Calculated properties

According to DFT-LDA, Al3Fe2Ca (space group P4/mmm) (on the lattice of CaRu2Al3) has a net spin moment of 0.16 μ_B/atom.
At the HSE06 hybrid DFT level, MnNbAl (space group P63/mmc) shows a net spin moment of 0.90 μ_B/atom.
According to TASK, ZnVSrF6 (space group P312) has a net spin moment of 0.33 μ_B/atom.
At the LDA (VWN) level, Pt2MnMg (space group Pmmm) shows a net spin moment of 0.00 μ_B/atom.
At the optPBE-vdW level, MnPtCaSi2 (space group I-4m2) shows a net spin moment of 0.33 μ_B/atom.
At the PBEsol+SOC level, Sn3Fe4 (space group I4/mmm) shows a net spin moment of 1.38 μ_B/atom.
At the DFT-LDA level, BaIrPdO6 (space group P312) (-2.4% biaxial strain in the (0001) plane) shows a net spin moment of 0.30 μ_B/atom.
According to PBEsol+U, SnNiF6 (space group R-3) (at 10 GPa) has a net spin moment of 0.25 μ_B/atom.